Calculated properties

tetragonal CoSn4 (space group I4_1/acd, tetragonal) | r2SCAN meta-GGA | density of states at the Fermi level with spin-orbit coupling: 0.37 per eV per atom
hexagonal LaPd2Al3 (space group P6/mmm, hexagonal) | r2SCAN meta-GGA | partial DOS of La 5d states at E_F per eV and La atom: 0.63 | partial DOS of La 4f states at E_F per eV and La atom: 0.077 | partial DOS of Pd 4d states at E_F per eV and Pd atom: 0.19 | partial DOS of Al 3p states at E_F per eV and Al atom: 0.40